| Compound | Symmetry | Functional | Remark | Top optical phonon [cm⁻¹] |
|---|---|---|---|---|
| Ti5Cu | Cmmm | DFT (PBEsol) | without LO-TO splitting | 266 |
| Pb4CdS3Se2 | I4mm | DFT (PBEsol) | without LO-TO splitting | 211 |
| Ti3PdNi2 | P4/mmm | PET-OMat-S (machine-learned potential) | without LO-TO splitting | 243 |
| Pb2SSe | Pmn21 | DFT (PBEsol) | without LO-TO splitting | 179 |
| MoAl4 | I4/m | DFT (PBEsol) | without LO-TO splitting | 376 |
| CrSnO4 | I-4m2 | DFT (PBEsol) | without LO-TO splitting | 791 |
| MgYSc | P4/nmm | PET-MAD-S 1.6 (machine-learned potential) | without LO-TO splitting | 233 |
| TaPd2Cu | I4/mmm | EAM (force field) | doubtful: it relaxed to a cell whose proportions differ from the given one's by over 8%; without LO-TO splitting | 213 |